First-principles data

Within rev-vdW-DF2 with spin-orbit coupling, a 4-layer stack of WSi2N4 in AbBcBbA BcCaCcB CaAbAaC BcCaCcB stacking (sites lettered from the bottom, anions in capitals) (remark: not checked against measurements) is found to have a CBM weight on layer 1 from the bottom of 0.00 %, a CBM weight on layer 2 from the bottom of 0.00 %, a CBM weight on layer 3 from the bottom of 100 % and a CBM weight on layer 4 from the bottom of 0.00 %. an AbbA-BccB-CaaC-BccB-stacked 4-layer GaSe (stacking listed bottom to top, anions in uppercase) was studied in r2SCAN+rVV10 (remark: not checked against measurements), where its CBM weight on layer 1 from the bottom equals 20 %, its CBM weight on layer 2 from the bottom equals 32 %, its CBM weight on layer 3 from the bottom equals 30 % and its CBM weight on layer 4 from the bottom equals 18 %.